First-principles data

Formula	Space group	System	Theory	Result
CsRbOsO2F4	Cm	-	DFT (r2SCAN)	highest phonon frequency at q = 0 for the cell used in the calculation 950.9 cm-1; ΔE_mix vs. C2/m Rb2OsO2F4 and C2/m Cs2OsO2F4 7.016 meV per atom
Cd4SeS3	P-43m	-	DFT (r2SCAN)	highest phonon frequency at q = 0 for the cell used in the calculation 277.4 cm-1; ΔE_mix vs. F-43m CdS and F-43m CdSe 4.439 meV per atom
SrPdAuSiGe	C2	-	PET-OMat-S (machine-learned potential)	highest phonon frequency at q = 0 for the cell used in the calculation 280.5 cm-1; ΔE_mix vs. I-4m2 SrPdAuSi2 and I-4m2 SrPdAuGe2 -0.301 meV per atom
molybdic oxide (MoO3)	P-421m	-	PET-MAD-S 1.6 (machine-learned potential)	highest phonon frequency at q = 0 for the cell used in the calculation 986.3 cm-1
stannite-type Cu2CdSiTe4	-	-	MACE-MPA-0+D3(BJ) (machine-learned potential)	highest phonon frequency at q = 0 for the cell used in the calculation 346.4 cm-1
Sr2Sb5As	Cm	-	DFT (r2SCAN)	highest phonon frequency at q = 0 for the cell used in the calculation 202.3 cm-1; ΔE_mix vs. C2/m SrSb3 and C2/m SrAs3 12.99 meV per atom
BaZrAsPO8	Cm	-	hybrid DFT (HSE06)	highest phonon frequency at q = 0 for the cell used in the calculation 1166 cm-1
In3AlSbAs3	Pm	-	DFT (r2SCAN)	highest phonon frequency at q = 0 for the cell used in the calculation 342.8 cm-1; ΔE_mix vs. Pmm2 In3AlAs4 and Pmm2 In3AlSb4 16.75 meV per atom
Cd2ZnSe2Te	Imm2	-	DFT (r2SCAN)	highest phonon frequency at q = 0 for the cell used in the calculation 196.3 cm-1
GaSc2Al2N5 (gallium scandium aluminum nitride)	C2	-	hybrid DFT (HSE06)	highest phonon frequency at q = 0 for the cell used in the calculation 686.8 cm-1; ΔE_mix vs. I-4 GaAl4N5 and I-4 GaSc4N5 46.06 meV per atom
Cu2GaS3 (copper gallium sulfide)	Cm	-	MACE-MPA-0 (machine-learned potential)	highest phonon frequency at q = 0 for the cell used in the calculation 318.1 cm-1
SrCaTi2O6 (strontium calcium titanium oxide)	R3	-	DFT (PBEsol)	highest phonon frequency at q = 0 for the cell used in the calculation 709.6 cm-1; ΔE_mix vs. R-3 CaTiO3 and R-3 SrTiO3 -0.178 meV per atom
PbNbNO2	I4cm	-	hybrid DFT (HSE06)	highest phonon frequency at q = 0 for the cell used in the calculation 932.4 cm-1
Y2BiSbS6	Pm	-	DFT (r2SCAN)	highest phonon frequency at q = 0 for the cell used in the calculation 331.1 cm-1; ΔE_mix vs. P21/m YSbS3 and P21/m YBiS3 -0.589 meV per atom
Ir4Sn3Pb5	P-43m	-	vdW-DF3-opt1	highest phonon frequency at q = 0 for the cell used in the calculation 152.6 cm-1
SrBrI	P4/nmm	-	DFT (PBEsol)	highest phonon frequency at q = 0 for the cell used in the calculation 155.7 cm-1
Pt2AgB	Cmmm	-	PET-MAD-S 1.6 (machine-learned potential)	highest phonon frequency at q = 0 for the cell used in the calculation 700.6 cm-1
Sr2GeSe4	P21/m	-	DFT (PBEsol)	highest phonon frequency at q = 0 for the cell used in the calculation 290.7 cm-1
InAl4AsPSb3	Cm	-	DFT (r2SCAN)	highest phonon frequency at q = 0 for the cell used in the calculation 400.1 cm-1; ΔE_mix vs. Cm InAl4As2Sb3 and Cm InAl4P2Sb3 0.395 meV per atom
CsRbLi2Mg2O4	Cm	-	DFT (PBEsol)	highest phonon frequency at q = 0 for the cell used in the calculation 589.7 cm-1; ΔE_mix vs. C2/m CsLiMgO2 and C2/m RbLiMgO2 3.529 meV per atom
Ca2SF2	I4/mmm	-	DFT (r2SCAN)	highest phonon frequency at q = 0 for the cell used in the calculation 423.5 cm-1
CaFeOS	P21	(100) in-plane biaxial strain of +2.4%	DFT (PBEsol)	highest phonon frequency at q = 0 for the cell used in the calculation 554.7 cm-1; largest atomic spin magnetic moment 2.816 μB; ΔE vs. the undeformed cell 7.934 meV per atom; average in-plane stress (σ_xx + σ_yy)/2 (tensile > 0) 3.127 GPa
Sr4Pd4SbAs3	Imm2	-	DFT (r2SCAN)	highest phonon frequency at q = 0 for the cell used in the calculation 249.9 cm-1; ΔE_mix vs. P63/mmc SrPdSb and P63/mmc SrPdAs 7.436 meV per atom
L21 TiRu2Al	-	-	PET-OMat-S (machine-learned potential)	highest phonon frequency at q = 0 for the cell used in the calculation 314.6 cm-1
ScAl2BN4	Pm	-	DFT (PBEsol)	highest phonon frequency at q = 0 for the cell used in the calculation 1006 cm-1
Nb2VCu2 intermetallic	Fmmm	-	PET-OMAD-S (machine-learned potential)	highest phonon frequency at q = 0 for the cell used in the calculation 281.3 cm-1
ZnPbP2 (zinc lead phosphide)	I-42d	-	DFT (r2SCAN)	highest phonon frequency at q = 0 for the cell used in the calculation 333.2 cm-1
Sn3SiGe4	P-43m	-	DFT (r2SCAN)	highest phonon frequency at q = 0 for the cell used in the calculation 349.2 cm-1; ΔE_mix vs. F-43m SiGe and F-43m SnGe 33.01 meV per atom
ZnSe	P42/mnm	-	SevenNet-0 (machine-learned potential)	highest phonon frequency at q = 0 for the cell used in the calculation 209.4 cm-1
TiSnO4 (titanium tin oxide)	I-4m2	-	PET-OMat-S (machine-learned potential)	highest phonon frequency at q = 0 for the cell used in the calculation 761.6 cm-1; ΔE_mix vs. I41/amd TiO2 and I41/amd SnO2 43.51 meV per atom
Sr4Te2BrCl3	Cm	-	r2SCAN+D3(BJ)	highest phonon frequency at q = 0 for the cell used in the calculation 188.2 cm-1; ΔE_mix vs. P-3m1 Sr2TeBr2 and P-3m1 Sr2TeCl2 5.329 meV per atom
Co4As2P2SeS3	P1	-	hybrid DFT (HSE06)	highest phonon frequency at q = 0 for the cell used in the calculation 468.1 cm-1; ΔE_mix vs. R3 Co4P4SeS3 and R3 Co4As4SeS3 3.950 meV per atom